Task: estimate the HSE06 result for Zr₂Hf₂Y₃LaO₁₄ in C2/m (remark: doubtful: it includes the strain energy of another functional's geometry).
Answer: energy of mixing from LaY3Hf4O14 and LaY3Zr4O14 in the R-3m structure -0.070 meV/atom

Q: What does r2SCAN give for Al₃Ga₂In₂N₇ in R3m?
A: The formation energy is -0.8 eV/atom.

Q: What does r2SCAN give for a substitutional Au impurity at the Ir site in IrGe₄ in P3₁21 (1 in 6)?
A: The lattice constant a is 6.254 Å, the lattice constant c is 7.850 Å, the mean distance from the doped site to its 8 nearest neighbours is 2.686 Å and the change in volume per atom is 1.208 %.

Q: What does PBEsol give for the (100) In₂AgPSe₂ surface in I-4m2 (8.4 Å film)?
A: The electron affinity is 4.6 eV.

Q: What does HSE06 give for a (101) thin film of HgTi (about 14 Å thick, with Ag for the outermost Hg)?
A: The net magnetic moment is 0.8 μB/atom.

Task: estimate the PET-OMAD-S (machine-learned potential) result for the (11-20) Hf₄GeC₂Bi surface in P-6m2 (5.0 Å film).
Answer: surface energy 2.1 J/m2

Task: estimate the HSE06 result for Zn₈Mg₂Se₂TeS₇ in Pm (remark: doubtful: it includes the strain energy of another functional's geometry).
Answer: energy of mixing from MgZn4SeTe4 and MgZn4SeS4 in the R3m structure 9.944 meV/atom

Task: estimate the HSE06 result for a substitutional Rh impurity at the Zn site (site 2 of 3) in 6H-zinc monosulfide (1 in 18) (remark: doubtful: it includes the strain energy of another functional's geometry).
Answer: substitution energy 2.1 eV

Q: What does PBEsol give for BiCd₂Tl₆Sb in Pm?
A: The volume is 28 Å³/atom.

Task: estimate the HSE06 result for In₃AlMg₂Te₈ in C2.
Answer: density 4.860 g/cm³, mean distance to the nearest neighbour 2.719 Å, lattice constant a 8.862 Å, lattice constant b 12.57 Å, lattice constant c 8.836 Å and β of the conventional cell 90.25 °

Q: What does vdW-DF-cx give for the (11-20) FeRbO₆I surface in P312 (5.0 Å film)?
A: The largest spin moment on one atom is 2.916 μB.

Task: estimate the PBEsol result for a substitutional Fe impurity at the vanadium site in VLi₃OF₅ in P1 (1 in 4).
Answer: calculated widest gap near the Fermi level 1.130 eV and calculated gap between filled and empty levels 0.000 eV